Computed values

compound	symmetry	system	functional	remark	substitution energy [eV]
In$_3$GaAs$_2$Sb$_2$	Pmm2, orthorhombic	Pb-on-In substitution (site 2 of 2), on 1 of 12 sublattice sites	r2SCAN+SOC	doubtful: it includes the strain energy of another functional's geometry	1.26
Ca$_3$VN$_3$	Cmcm, orthorhombic	Cd-on-vanadium substitution, on 1 of 4 sublattice sites	r2SCAN+rVV10	-	4.35